| compound | symmetry | case | method | remark | result |
|---|---|---|---|---|---|
| orthorhombic Y₂Ba₂S₅ | Ima2 | - | DFT (PBEsol) | - | mean electron mass 0.45 m_e |
| trigonal SnGeTe₃ | P3̄1m | -3% biaxial strain parallel to (0001), zero out-of-plane strain | HSE06 hybrid DFT | - | calculated band gap 0.00 eV |
| monoclinic Al₃GaN₃Sb | Cm | - | HSE06 hybrid DFT | - | volume 15.8 Å³/atom |
| orthorhombic CdRh₂Nd | Pmma | - | r2SCAN meta-GGA | 4f levels left out | calculated band gap 0.00 eV |